Bi₂La₄O₉ (space group #1) by r2SCAN → rms displacement along one axis at 0 K (La) 0.034 Å, rms displacement along one axis at 0 K (Bi) 0.034 Å, rms displacement along one axis at 0 K (O) 0.065 Å
TaON (space group I41md) by r2SCAN → rms displacement along one axis at 0 K (Ta) 0.027 Å, rms displacement along one axis at 0 K (O) 0.058 Å, rms displacement along one axis at 0 K (N) 0.053 Å
Ga₅P₃SSe₂ (space group #25) by r2SCAN → rms displacement along one axis at 0 K (Ga) 0.043 Å, rms displacement along one axis at 0 K (P) 0.047 Å, rms displacement along one axis at 0 K (Se) 0.042 Å, rms displacement along one axis at 0 K (S) 0.057 Å
CoS₄Zr₂ (space group #8) by r2SCAN → rms displacement along one axis at 0 K (Co) 0.045 Å, rms displacement along one axis at 0 K (Zr) 0.038 Å, rms displacement along one axis at 0 K (S) 0.048 Å
C₄TaTi₃ (space group #65) by r2SCAN → rms displacement along one axis at 0 K (Ti) 0.036 Å, rms displacement along one axis at 0 K (Ta) 0.025 Å, rms displacement along one axis at 0 K (C) 0.049 Å
AgCuGa2Te2Se2 (space group C2) by r2SCAN+rVV10 → rms displacement along one axis at 0 K (Ag) 0.052 Å, rms displacement along one axis at 0 K (Cu) 0.055 Å, rms displacement along one axis at 0 K (Ga) 0.046 Å, rms displacement along one axis at 0 K (Te) 0.040 Å, rms displacement along one axis at 0 K (Se) 0.044 Å
F₂NaO₂V (space group #4) by r2SCAN → rms displacement along one axis at 0 K (Na) 0.066 Å, rms displacement along one axis at 0 K (V) 0.041 Å, rms displacement along one axis at 0 K (O) 0.066 Å, rms displacement along one axis at 0 K (F) 0.065 Å
Cu₃O₆Pt (space group #146) by r2SCAN → rms displacement along one axis at 0 K (Cu) 0.037 Å, rms displacement along one axis at 0 K (Pt) 0.026 Å, rms displacement along one axis at 0 K (O) 0.053 Å
SrHfGe2O7 (space group C2) by r2SCAN → rms displacement along one axis at 0 K (Sr) 0.043 Å, rms displacement along one axis at 0 K (Hf) 0.028 Å, rms displacement along one axis at 0 K (Ge) 0.034 Å, rms displacement along one axis at 0 K (O) 0.059 Å
Cu2GaAlSe2S2 (space group C2) by r2SCAN → rms displacement along one axis at 0 K (Cu) 0.053 Å, rms displacement along one axis at 0 K (Ga) 0.043 Å, rms displacement along one axis at 0 K (Al) 0.051 Å, rms displacement along one axis at 0 K (Se) 0.041 Å, rms displacement along one axis at 0 K (S) 0.049 Å
AsCdPSi (space group #24) by r2SCAN → rms displacement along one axis at 0 K (Cd) 0.044 Å, rms displacement along one axis at 0 K (Si) 0.048 Å, rms displacement along one axis at 0 K (As) 0.041 Å, rms displacement along one axis at 0 K (P) 0.049 Å
LiO3 (space group Imm2) by r2SCAN → rms displacement along one axis at 0 K (Li) 0.096 Å, rms displacement along one axis at 0 K (O) 0.068 Å
Cu₂SSiTe₃Zn (space group #8) by r2SCAN → rms displacement along one axis at 0 K (Cu) 0.052 Å, rms displacement along one axis at 0 K (Zn) 0.050 Å, rms displacement along one axis at 0 K (Si) 0.050 Å, rms displacement along one axis at 0 K (Te) 0.038 Å, rms displacement along one axis at 0 K (S) 0.051 Å
Mg2FeIrO6 (space group R3) by r2SCAN+U → rms displacement along one axis at 0 K (Mg) 0.049 Å, rms displacement along one axis at 0 K (Fe) 0.039 Å, rms displacement along one axis at 0 K (Ir) 0.025 Å, rms displacement along one axis at 0 K (O) 0.053 Å
Ag2CdSiTeSe3 (space group Cm) by r2SCAN+rVV10 → rms displacement along one axis at 0 K (Ag) 0.059 Å, rms displacement along one axis at 0 K (Cd) 0.051 Å, rms displacement along one axis at 0 K (Si) 0.051 Å, rms displacement along one axis at 0 K (Te) 0.045 Å, rms displacement along one axis at 0 K (Se) 0.048 Å
Ag₂HgSeSiTe₃ (space group #8) by r2SCAN+rVV10 → rms displacement along one axis at 0 K (Ag) 0.057 Å, rms displacement along one axis at 0 K (Hg) 0.049 Å, rms displacement along one axis at 0 K (Si) 0.052 Å, rms displacement along one axis at 0 K (Te) 0.044 Å, rms displacement along one axis at 0 K (Se) 0.048 Å
Ag2Al2Te3S (space group C2) by r2SCAN+rVV10 → rms displacement along one axis at 0 K (Ag) 0.054 Å, rms displacement along one axis at 0 K (Al) 0.055 Å, rms displacement along one axis at 0 K (Te) 0.042 Å, rms displacement along one axis at 0 K (S) 0.054 Å
Cd₂S₃Zn (space group #44) by r2SCAN → rms displacement along one axis at 0 K (Cd) 0.046 Å, rms displacement along one axis at 0 K (Zn) 0.049 Å, rms displacement along one axis at 0 K (S) 0.052 Å
CdIn₄Sb₄Se (space group #160) by r2SCAN+rVV10 → rms displacement along one axis at 0 K (Cd) 0.049 Å, rms displacement along one axis at 0 K (In) 0.044 Å, rms displacement along one axis at 0 K (Sb) 0.042 Å, rms displacement along one axis at 0 K (Se) 0.047 Å
Cl₂HgO₂Pb₂ (space group #12) by r2SCAN+rVV10 → rms displacement along one axis at 0 K (Pb) 0.038 Å, rms displacement along one axis at 0 K (Hg) 0.038 Å, rms displacement along one axis at 0 K (O) 0.059 Å, rms displacement along one axis at 0 K (Cl) 0.068 Å
CuInSe₂ (space group #156) by r2SCAN+rVV10 → rms displacement along one axis at 0 K (Cu) 0.056 Å, rms displacement along one axis at 0 K (In) 0.043 Å, rms displacement along one axis at 0 K (Se) 0.045 Å
InN₃O₉ (space group #9) by r2SCAN → rms displacement along one axis at 0 K (In) 0.041 Å, rms displacement along one axis at 0 K (N) 0.061 Å, rms displacement along one axis at 0 K (O) 0.076 Å
RbWO(P2O7) (space group P21/c) by r2SCAN+U → rms displacement along one axis at 0 K (Rb) 0.054 Å, rms displacement along one axis at 0 K (W) 0.030 Å, rms displacement along one axis at 0 K (P) 0.040 Å, rms displacement along one axis at 0 K (O) 0.062 Å
Li₇NbO₆ (space group #146) by r2SCAN → rms displacement along one axis at 0 K (Li) 0.081 Å, rms displacement along one axis at 0 K (Nb) 0.033 Å, rms displacement along one axis at 0 K (O) 0.056 Å
Ag₂CdGa₂S₈Zn₃ (space group #1) by r2SCAN → rms displacement along one axis at 0 K (Ag) 0.052 Å, rms displacement along one axis at 0 K (Cd) 0.046 Å, rms displacement along one axis at 0 K (Zn) 0.049 Å, rms displacement along one axis at 0 K (Ga) 0.043 Å, rms displacement along one axis at 0 K (S) 0.051 Å
AlBa₂SbSe₅ (space group #36) by r2SCAN+rVV10 → rms displacement along one axis at 0 K (Ba) 0.041 Å, rms displacement along one axis at 0 K (Al) 0.053 Å, rms displacement along one axis at 0 K (Sb) 0.044 Å, rms displacement along one axis at 0 K (Se) 0.046 Å
β-AsLiSe₂ by r2SCAN → rms displacement along one axis at 0 K (Li) 0.114 Å, rms displacement along one axis at 0 K (As) 0.046 Å, rms displacement along one axis at 0 K (Se) 0.049 Å
Ag2MnGeTe4 (space group I-42m) by r2SCAN+rVV10 → rms displacement along one axis at 0 K (Ag) 0.055 Å, rms displacement along one axis at 0 K (Mn) 0.055 Å, rms displacement along one axis at 0 K (Ge) 0.045 Å, rms displacement along one axis at 0 K (Te) 0.044 Å
Ba₂GaTe₅Y (space group #36) by r2SCAN+rVV10 → rms displacement along one axis at 0 K (Ba) 0.042 Å, rms displacement along one axis at 0 K (Y) 0.043 Å, rms displacement along one axis at 0 K (Ga) 0.048 Å, rms displacement along one axis at 0 K (Te) 0.042 Å
GeO₅Sn₃ (space group #4) by r2SCAN → rms displacement along one axis at 0 K (Sn) 0.042 Å, rms displacement along one axis at 0 K (Ge) 0.037 Å, rms displacement along one axis at 0 K (O) 0.062 Å
AuO₄Sb (space group #9) by r2SCAN → rms displacement along one axis at 0 K (Au) 0.027 Å, rms displacement along one axis at 0 K (Sb) 0.029 Å, rms displacement along one axis at 0 K (O) 0.056 Å
wurtz-kesterite Ag₂FeS₄Si by r2SCAN → rms displacement along one axis at 0 K (Ag) 0.055 Å, rms displacement along one axis at 0 K (Fe) 0.050 Å, rms displacement along one axis at 0 K (Si) 0.049 Å, rms displacement along one axis at 0 K (S) 0.053 Å